MgZnO₂:Ge (Pmc2₁, No. 26) with Ge substituting for 3.12% of the Mg (6.6×10²⁰ cm⁻³), ordered alloy, periodic dopants in charge state q = 0, undoped lattice parameters from r2SCAN, w/o SOC; DFT (r2SCAN) (remark: not checked against measurements); theoretical mean energy of the Ge s level in the gap above the valence band edge 1.45 eV; theoretical minimum energy of the Ge s in-gap band above the VBM 1.37 eV; theoretical maximum energy of the Ge s-like band in the gap above the valence band edge 1.47 eV; filling of the Ge s level in the gap 100 %; Ge character of the Ge s-like in-gap state 28 %
MgZnO2 (Pmc21) with Ge on 6.25% of the Mg sites (1.3×10²¹ cm⁻³), ordered alloy, periodic array of neutral dopants, at the undoped r2SCAN lattice, no spin-orbit coupling; TASK on r2SCAN geometries (remark: not checked against measurements; the valence band edge is ill-defined); theoretical mean energy of the Ge s level in the gap above the valence band edge 1.58 eV; theoretical minimum energy of the Ge s in-gap band above the VBM 1.48 eV; theoretical maximum energy of the Ge s-like band in the gap above the valence band edge 1.60 eV; filling of the Ge s level in the gap 100 %; Ge character of the Ge s-like in-gap state 31 %